{"compound": "α-cristobalite SiO2(101) slab bearing 4.9 single silanols (≡Si-OH) per square nanometer of surface", "system": "band of the umbrella of CH3 bonded to N (mixed with the antisymmetric deformation of CH3 bonded to N; 6 modes per cell) at the reacting site after the step La-O-H* + Hf(NMe2)4 → La-O-Hf(NMe2)3* + HNMe2 (earlier: LaCp3 binds at O-H and loses Cp as CpH, then H2O replaces the grafted group's Cp with OH, releasing CpH (twice)), computational cell 1.6 nm² in area", "method": "PBEsol", "remark": "not checked against measurements; another conformer than in r2SCAN+rVV10; other bonds also changed, which the equation doesn't show; the product may have lower forms", "IR intensity per cell from the dynamic dipole normal to the surface [km/mol]": 4.5}
{"compound": "Si(100)-(2×1), with one NH2 and one H on each dimer, and every NH2 on the same side of the row", "system": "band of the bend of SiH bonded to three Si (2 modes per cell) at the reacting site before the step N-H* + SiMe3(NMe2) → N-SiMe3* + HNMe2, 1.2 nm² cell", "method": "r2SCAN+rVV10", "remark": "not checked against measurements", "IR intensity per cell from the dynamic dipole normal to the surface [km/mol]": 0.4}
{"compound": "amorphous InGaZnO4 with a surface OH density of 6.9 nm⁻²", "system": "band of the scissor of SiH2 bonded to N and O (mixed with the C-C stretch of CH3 bonded to C; one mode per cell) at the reacting site before the step O-SiH2(NEt2)* + H2O → O-SiH2(OH)* + HNEt2 (earlier: SiH2(NEt2)2 binds at O-H and loses NEt2 as HNEt2), computational cell 1.2 nm² in area", "method": "rev-vdW-DF2", "remark": "not checked against measurements; one small patch, and a learned potential made the glass", "IR intensity per cell from the dynamic dipole normal to the surface [km/mol]": 12}
{"compound": "bare (110)-oriented Mo", "system": "band of the rock of CH3 bonded to Al and Mo (mixed with the rock of CH3 bonded to Al; the lower in wavenumber of 2 such; one mode per cell) at the reacting site after the step AlMe3 → AlMe2* + Me*, computational cell 1.1 nm² in area", "method": "rev-vdW-DF2", "remark": "not checked against measurements; the product may have lower forms", "IR intensity per cell from the dynamic dipole normal to the surface [km/mol]": 0.1}
{"compound": "Ru(0001) with 0.25 ML of O in hcp hollows, (2×2)", "system": "band of the Ru-O stretch of O bonded to three Ru and Ti (the lower in wavenumber of 2 such; 2 modes per cell) at the reacting site after the step Ti(NMe2)4 → Ti(NMe2)3* + NMe2*, computational cell 1.0 nm² in area", "method": "PBEsol", "remark": "not checked against measurements; the product may have lower forms", "IR intensity per cell from the dynamic dipole normal to the surface [km/mol]": 0.2}
{"compound": "bare (111)-oriented Ir", "system": "band of the twist of CH2 bonded to two C (mixed with the wag of CH2 bonded to C and Ir; the higher in wavenumber of 2 such; one mode per cell) at the reacting site after the step Ru(EtCp)2 → C14H17Ru* + H* (Ru(EtCp)2 dissociates at a C-H bond of an ethyl's CH3), computational cell 1.0 nm² in area", "method": "rev-vdW-DF2", "remark": "not checked against measurements; the product may have lower forms", "IR intensity per cell from the dynamic dipole normal to the surface [km/mol]": 0.6}
{"compound": "clean β-Ga2O3(010) slab", "system": "band of the symmetric Si-C stretch of CH3 bonded to Si (one mode per cell) at the reacting site after the step SiMe3(NMe2) → SiMe3* + NMe2*, computational cell 1.4 nm² in area", "method": "rev-vdW-DF2", "remark": "not checked against measurements; the product may have lower forms", "IR intensity per cell from the dynamic dipole normal to the surface [km/mol]": 1.1}
{"compound": "monoclinic HfO2(001) after amination, bearing bridging NH2 at 3.8 nm⁻² and bridging OH at 3.8 nm⁻²", "system": "band of the O-H stretch of hydrogen-bonded OH bonded to two Hf (3 modes per cell) at the reacting site before the step N-H* + MoO2Cl2 → N-MoO2Cl* + HCl, computational cell 1.1 nm² in area", "method": "r2SCAN+rVV10", "remark": "not checked against measurements", "IR intensity per cell from the dynamic dipole normal to the surface [km/mol]": 4.8}
{"compound": "(0001)-oriented β-Si3N4 with 6.0 NH2 and 6.0 NH surface species per nm²", "system": "band of the twist of NH2 bonded to Hf and Si (mixed with the wag of NH2 bonded to Hf and Si; the higher in wavenumber of 2 such; one mode per cell) at the reacting site before the step N-HfCl2(NH2)* + NH3 → N-HfCl(NH2)2* + HCl (earlier: HfCl4 binds at N-H and loses Cl as HCl, then NH3 replaces the grafted group's Cl with NH2, releasing HCl), computational cell 1.5 nm² in area", "method": "rev-vdW-DF2", "remark": "not checked against measurements", "IR intensity per cell from the dynamic dipole normal to the surface [km/mol]": 19}
{"compound": "MgO(100) (bare)", "system": "band of the skeletal bend at N bonded to two C and Mg (mixed with the Mg-N stretch of N bonded to two C and Mg; rock of CH3 bonded to N; one mode per cell) at the reacting site after the step SiMe3(NMe2) → SiMe3* + NMe2*, computational cell 1.4 nm² in area", "method": "r2SCAN+rVV10", "remark": "not checked against measurements; the product may have lower forms", "IR intensity per cell from the dynamic dipole normal to the surface [km/mol]": 7.0}
{"compound": "bare (110)-oriented W", "system": "band of the C-O stretch of O bonded to C and two W (the lower in wavenumber of 2 such; one mode per cell) at the reacting site after the step Mo(CO)6 → Mo(CO)5* + CO*, computational cell 1.1 nm² in area", "method": "PBEsol", "remark": "not checked against measurements; the product may have lower forms", "IR intensity per cell from the dynamic dipole normal to the surface [km/mol]": 0.5}
{"compound": "hydroxylated α-Al2O3(0001), with 15.3 bridging OH per nm²", "system": "band of the scissor of CH2 bonded to two C (one mode per cell) at the reacting site after the step O-H* + Ru(EtCp)2 → O-Ru(EtCp)* + EtCpH, 1.4 nm² cell", "method": "rev-vdW-DF2", "remark": "not checked against measurements; the product may have lower forms", "IR intensity per cell from the dynamic dipole normal to the surface [km/mol]": 0.0}
{"compound": "Ge(100)-(2×1):H,SH (one of each per dimer, SH at the same end of every dimer in a row)", "system": "band of the umbrella of CH3 bonded to N (6 modes per cell) at the reacting site after the step S-H* + Hf(NMe2)4 → S-Hf(NMe2)3* + HNMe2, computational cell 1.3 nm² in area", "method": "rev-vdW-DF2", "remark": "not checked against measurements; the product may have lower forms", "IR intensity per cell from the dynamic dipole normal to the surface [km/mol]": 5.5}
{"compound": "cubic (zinc-blende) ZnS(110) with H2S adsorbed two-thirds molecularly and one-third dissociatively as SH and H, at one molecule per surface Zn site", "system": "band of the bend of SH bonded to three Zn (the lower in wavenumber of 2 such; one mode per cell) at the reacting site before the step S-H* + HfCl4 → S-HfCl3* + HCl, computational cell 1.2 nm² in area", "method": "PBEsol", "remark": "not checked against measurements; rough, from few k-points", "in-plane IR intensity per cell (x + y) [km/mol]": 42}
{"compound": "hydroxylated hexagonal La2O3(0001) at a coverage of 10.0 OH per nm²", "system": "band of the bend of OH bonded to three La (the highest in wavenumber of 3 such; one mode per cell) at the reacting site after the step O-H* + HfCl4 → O-HfCl3* + HCl, computational cell 1.2 nm² in area", "method": "r2SCAN+rVV10", "remark": "not checked against measurements; one of several forms of this termination; the product may have lower forms", "IR intensity per cell from the dynamic dipole normal to the surface [km/mol]": 0.1}